Calculations on MgC2 (space group P6/mmm) (on the lattice of MgB2) with r2SCAN-L yield a density of states within about 0.2 eV of the Fermi level of 0.430 states/eV per atom and a mean Fermi velocity of 7.314 10⁵ m/s.
Calculations on Pt2SiGe2 (space group Cm, No. 8) with BLYP yield a density of states within about 0.2 eV of the Fermi level of 0.336 states/eV per atom.